Computed values

La5As4Bi [I4/mmm], (110) surface, 12.4 Å film
functional: HSE12s
remark: doubtful: it includes the strain energy of another functional's geometry
γ_surf: 0.54 J m⁻²

Au2PdSn(100) slab [I-4m2], film thickness 4.1 Å
functional: r2SCAN+SOC
work function Φ: 4.59 eV

Mg2ScZn [P4mm], neutral zinc on the magnesium site (12-fold site), 32-atom supercell, referenced to the pure elements
functional: LDA
remark: doubtful: it includes the strain energy of another functional's geometry
formation energy: 0.09 eV

tetragonal O4V2Zn, lead-on-vanadium substitution, 1/8 substitution
functional: optPBE-vdW
N(E) within ~0.4 eV of E_F: 0.420 states/eV per atom
spin polarisation near the Fermi level: 40.23 %
maximum atom-resolved spin moment: 1.673 μ_B